r2SCAN+rVV10 run on α-cristobalite SiO2(101) with 4.9 single silanols per nm², reaction O-GeCl3* + NH3 → O-GeCl2(NH2)* + HCl (co-reactant's ligand exchange; following O-H* + GeCl4 → O-GeCl3* + HCl; the grafted Ge is bonded to one O of the surface), 1.63 nm² cell finished: ZPE correction to the activation energy relative to the adsorbed state = -0.22 eV, zero-point correction to ETS − E(separated reactants) = -0.07 eV, zero-point energy correction to the adsorption energy before reaction = 0.15 eV, ΔZPE (separated reactants → separated products) = -0.04 eV